The point defect Sb$_{\mathrm{Sn}}$ (7-fold site) in rhombohedral Sn$_{4}$NiPd$_{2}$ (R-3m) (1 out of 16) was studied in PBEsol, where its ΔE$_{sub}$ equals 0.22 eV.
Within PBEsol, the point defect N$_{\mathrm{Ge}}$ (site 1 of 2) in tetragonal Ge$_{3}$Si$_{5}$ (I-42m) (1 out of 12) is found to have a ΔE$_{sub}$ of 1.12 eV.
Within SevenNet-l3i5 (machine-learned potential), Pt substituting for Au in La2AuGe (P4/mmm) (1 in 8) is found to have a ΔE$_{sub}$ of -0.58 eV.
The point defect Sb$_{\mathrm{As}}$ (site 2 of 2) in tetragonal Y$_{4}$SiAs$_{2}$Se (I-4m2) (1 out of 8) was studied in PET-MAD-S 1.6 (machine-learned potential), where its ΔE$_{sub}$ equals 1.11 eV.